At the r²SCAN level, the (130) surface of Pa2Pt intermetallic [Fmmm] shows a surface energy per unit area of 1.67 J/m2.
At the r²SCAN level, the (112) surface of ordered Mg0.5Cd0.5Te [P-4m2] shows a surface energy per unit area of 0.33 J/m2.
At the r²SCAN level, the (10-1) surface of Ag2MnSiSe4 [Pc] shows a surface energy per unit area of 0.35 J/m2.
According to r²SCAN+rVV10, the (100) surface of BaGe2P2 [P42mc] has a surface energy per unit area of 0.83 J/m2.
According to r²SCAN, the (021) surface of MoAl4 intermetallic [Cm] has a surface energy per unit area of 1.54 J/m2.
According to r²SCAN, the (10-17) surface of CsLaSe2 [R-3m] has a surface energy per unit area of 0.35 J/m2.
According to r²SCAN+rVV10, the (11-2) surface of Cu2MgSiSe3S [Cm] has a surface energy per unit area of 0.64 J/m2.
According to r²SCAN+rVV10, the (001) surface of cesium sodium telluride CsNaTe [P4/nmm] has a surface energy per unit area of 0.18 J/m2.